DFT results

tetragonal TaMoN(001)/chalcopyrite CuInTe$_{2}$(001) was studied in r²SCAN+rVV10 (remark: this method failed a lab check: work of separation), where its ideal work of separation (W$_{sep}$) equals 1.01 J/m^2.